DFT results

[PBEsol] zinc-blende AlAs (space group F-43m), -1.5% biaxial strain in the (001) plane: VRH shear modulus G = 39.71 GPa, polycrystalline Young's modulus (Hill) = 101.6 GPa, ΔE vs. the undeformed cell = 3.600 meV per atom, average in-plane stress (tensile positive) = -1.704 GPa, Poisson's ratio (Hill) = 0.279 [expt.: unstrained AlAs (F-43m): shear modulus = 42.4 GPa, Young's modulus = 116 GPa, Poisson's ratio = 0.27]
[r²SCAN] Ta2VN3 (space group P-6m2): VRH shear modulus G = 253.7 GPa, polycrystalline Young's modulus (Hill) = 612.8 GPa, elastic stiffness coefficient c11 = 658.4 GPa, elastic stiffness coefficient c12 = 198.0 GPa, elastic stiffness coefficient c13 = 141.5 GPa, elastic stiffness coefficient c33 = 881.7 GPa
[PET-OMAD-S (machine-learned potential)] gamma-H2V (space group Fm-3m, cubic): VRH shear modulus G = 43.05 GPa, polycrystalline Young's modulus (Hill) = 118.9 GPa, elastic stiffness coefficient c11 = 206.1 GPa, elastic stiffness coefficient c12 = 147.2 GPa, elastic stiffness coefficient c44 = 55.49 GPa, Poisson's ratio (Hill) = 0.381
[PET-OMAD-S (machine-learned potential)] ordered Na0.5Li0.5NbO3 (space group R3, rhombohedral): VRH shear modulus G = 37.47 GPa, polycrystalline Young's modulus (Hill) = 97.22 GPa, maximum zone-centre phonon frequency ω_max of the modelled cell = 764.6 1/cm, ΔH_mix relative to LiNbO3 (R-3) and NaNbO3 (R-3) = 9.637 meV per atom, Poisson's ratio (Hill) = 0.297, isotropic aggregate V_P = 5.476 km/s
[PET-OMAD-S (machine-learned potential)] rock-salt InN (space group Fm-3m): VRH shear modulus G = 99.70 GPa, polycrystalline Young's modulus (Hill) = 250.7 GPa, elastic stiffness coefficient c11 = 270.6 GPa, elastic stiffness coefficient c12 = 122.7 GPa, elastic stiffness coefficient c44 = 121.8 GPa, Poisson's ratio (Hill) = 0.257
[PET-OMAD-S (machine-learned potential)] Lu3TiH8 (space group Pm-3m): VRH shear modulus G = 66.92 GPa, polycrystalline Young's modulus (Hill) = 176.0 GPa, maximum zone-centre phonon frequency ω_max of the modelled cell = 1304 1/cm, ΔH_mix relative to LuH2 (Fm-3m) and TiH2 (Fm-3m) = 45.33 meV per atom, Poisson's ratio (Hill) = 0.315, isotropic aggregate V_P = 5.320 km/s
[PET-OMAD-S (machine-learned potential)] zinc-blende CGe (space group F-43m, cubic): VRH shear modulus G = 141.7 GPa, polycrystalline Young's modulus (Hill) = 335.8 GPa, maximum zone-centre phonon frequency ω_max of the modelled cell = 742.9 1/cm, mixing enthalpy (reference states: Ge and C, both in space group Fd-3m) = 363.3 meV per atom, Poisson's ratio (Hill) = 0.185, isotropic aggregate V_P = 7.872 km/s
[PBEsol] Se2TlY (space group R-3m, rhombohedral): VRH shear modulus G = 26.10 GPa, polycrystalline Young's modulus (Hill) = 65.59 GPa, elastic stiffness coefficient c11 = 78.84 GPa, elastic stiffness coefficient c12 = 22.51 GPa, elastic stiffness coefficient c13 = 30.91 GPa